Simulation summary

r2SCAN meta-GGA predicts that a Zn atom (neighbours O at 1.97, 2.02, 2.03 and 2.21 Å; H at 1.75 Å; nearest metal Zn at 2.85 Å; 1.75 Å from the defect) at interstitial H (charge -1; as H on metal; nearest metals Zn at 1.8 Å, In at 1.8 Å, In at 2.6 Å, In at 3.2 Å and Ga at 3.3 Å) in InGaZnO₄ (amorphous) (remark: not checked against measurements; a learned potential made the glass; usually not the lowest form at this charge; includes a lasting rearrangement of the glass; without the cell's charged background, about 0.2 eV higher per unit of positive charge; with the core hole its sign may differ) has an initial-state Zn 1s binding-energy shift (relative to its element's mean in the defect-free film) of 0.20 eV and an initial-state Zn 1s binding-energy shift (relative to the same atom without the defect) of 0.18 eV.